LaPrF6 [#150]
functional: DFT-r2SCAN
D_calc: 6.08 g/cm³
energy relative to competing phases: 1 meV per atom